intermediate in the aqueous cleavage of the Si-O bond of Si(OH)2-O in the ring Si(OH)2O(Si(OH)2O)2 (a cluster model of strained SiO2) by HF2⁻, 3 further explicit waters, etchant at 1 mol/L, associative path; at this point: adduct by B3LYP-D4/C-PCM => Si–O distance to the leaving group 1.760 angstrom, Si–F distance to the incoming group 1.738 angstrom, angle between the newly formed bond and the leaving-group bond 175 °
bare Ru(0001) surface, band of the rock of CH3 bonded to C (mixed with the twist of CH2 bonded to C and S; the higher in wavenumber of 2 such; one mode per cell) at the reacting site after the step EtSH → SEt* + H* (EtSH dissociates at a bond to H), in-plane cell area of 1.0 nm² by r2SCAN+rVV10 (remark: not checked against measurements; the product may have lower forms) => surface-normal component of the infrared intensity per cell 0.2 km/mol
InF⁺ + H + 2e⁻ channel in electron ionization of gaseous InHF by PBE0-D3(BJ)//ωB97X-D3(BJ) (remark: not checked against measurements) => thermochemical reaction threshold ΔE(0 K) 10.61 eV
clean C54-TiSi2(001), reaction [C2H5O]* + MoO2Cl2 → Cl* + [C2H5O]MoO2Cl at a full inhibitor layer of ethanol (bound by EtOH → C2H5O* + H*; 5.1 per nm²), at a gas pressure of 10 Pa, in a 1.57 nm² simulation cell by transition-state theory on r2SCAN+rVV10 (remark: not checked against measurements; from a constrained structure, not a true saddle; other bonds change too; the slab has a lower form; the top may be a constrained point on the way into the layer; with estimated vibrations) => log10 of the site-normalized net reaction rate in s⁻¹ at 250 °C, with competing channels neglected 1.0, log10 of the site-normalized net reaction rate in s⁻¹ at 400 °C, with competing channels neglected 0.6, log10 of the site-normalized net reaction rate in s⁻¹ at 550 °C, with competing channels neglected 0.4
BHOC(CH3)(CHC(CH3)(O))(a) → BOC(CH3)(CHC(CH3)(O))(a) + H(a) on molybdenum(321) by RPBE//rev-vdW-DF2 (remark: not checked against measurements) => ΔE_rxn (species adsorbed separately) -0.11 eV
reaction [In(H2O)6]³⁺ + HS⁻ ⇌ [In(HS)(H2O)5]²⁺ + H2O in aqueous solution, ligand, in any protonation state: sulfide by LC-ωPBE-D3(BJ)/SMD//B3LYP-D4 with no outer waters (remark: the same calculation in ωB97M-V/SMD missed its lab check; the method's mean absolute error on like measurements is 8.8 log units) => log stability constant (log₁₀ K) at 25 °C 22.2
interstitial O in the stack Mo(110)/amorphous SiO2/Mo(110), with 1.8 additional O/nm², in the electrode, 3.3 Å from interface 1, 8.9×10¹³ cm⁻² by GGA-PBEsol (remark: one site in one model; includes a wider rearrangement of the stack; not checked against measurements) => formation energy with EF at the electrode Fermi level, relative to O2 molecules -0.93 eV
pristine W(110), surface W atom (bonded to 10 W, and to Mo of the adsorbate; level with the adsorbate-free surface's top heavy atom; one of 2 alike) beside the adsorbed product of the step MoCl3* → MoCl2* + Cl* (earlier: MoCl5 dissociates at its bond to Cl, then the fragment gives Cl to the face), at a coverage of 0.88/nm² by r2SCAN+rVV10 (remark: one Cl had left the Mo atom beforehand, which the equation doesn't show; the product may have lower forms) => smallest bond length d(W–W) 2.67 angstrom, max. W-W bond distance 3.24 angstrom, r(W_surf–Mo_ads) 2.48 angstrom